V13W3 (Amm2), Nb substituting for W (next to 12 V and 2 W), 1 in 6 by HSE06 → near-Fermi-level density of states (DOS, window half-width ≈ 0.4 eV) 1.148 states/eV per atom